When Pb3OF4 in C2 is calculated with PBE, the magnetic moment is 0.00 μB/atom.